{"formula": "Cu2O(111) surface", "sg": "#224", "case": "4.8 Å film", "xc": "PBE+D3(BJ)+U", "remark": "doubtful: it includes the strain energy of another functional's geometry", "surface energy [J/m2]": 1.10}
{"formula": "TaMoN2", "sg": "#164", "xc": "PBE", "density of states within about 0.4 eV of the Fermi level [states/eV per atom]": 0.423}